Simulation summary

In4Se3S (Pm) by PBE+D3(BJ) -> average distance between Se and its 3 nearest neighbours 2.654 Å
Sn3Ge6Se2S4Te3 (Cm) by PBE -> average distance between Se and its 3 nearest neighbours 2.824 Å, average distance between S and its 3 nearest neighbours 2.661 Å
Bi3SbS2Se4 (Cm) by r2SCAN+D3(BJ) -> average distance between Se and its 3 nearest neighbours 2.874 Å
Ge8S4Te3Se (Cm) by rev-vdW-DF2 -> average distance between Se and its 3 nearest neighbours 2.584 Å, average distance between Te and its 3 nearest neighbours 2.760 Å
NbW3Se4Te4 (Pm) by PBE+D3(BJ) -> average distance between Se and its 3 nearest neighbours 2.554 Å
Sn4S5Te2Se (Cm) by r2SCAN -> average distance between Se and its 3 nearest neighbours 2.740 Å, average distance between Te and its 3 nearest neighbours 2.906 Å
In6Se5S (Cm) by PBE+D3(BJ) -> average distance between Se and its 3 nearest neighbours 2.707 Å
Hf2ZrS4Se2 (C2/m) by PBE+D3(BJ) -> average distance between Se and its 3 nearest neighbours 2.674 Å